Calculated properties

PBEsol run on monoclinic gallium oxide, hafnium atom occupying a gallium lattice site (Hf_Ga), octahedral Ga site, +1 charge state finished: Hf–O interatomic distance (2 closest O neighbours) = 2.01 Å, stretching force constant between hafnium and each of its 2 nearest oxygen atoms = 11.5 eV/Å², Hf–O distance (3rd nearest O atom) = 2.02 Å, spring constant for stretching between hafnium and the 3rd closest oxygen atom = 10.3 eV/Å², distance between Hf and its 4th closest O neighbour = 2.10 Å, bond-stretching force constant k between Hf and its 4th closest O atom = 6.1 eV/Å²